First-principles data

According to r2SCAN, SrCu$_{6}$Sn$_{6}$ (space group Immm) has a mean Bader charge (Sr) of 1.25 e, a mean Bader charge (Cu) of -0.13 e and a mean Bader charge (Sn) of -0.08 e. According to r2SCAN, K$_{4}$TcO$_{5}$ (space group I4) has a mean Bader charge (K) of 0.83 e, a mean Bader charge (Tc) of 2.39 e and a mean Bader charge (O) of -1.15 e.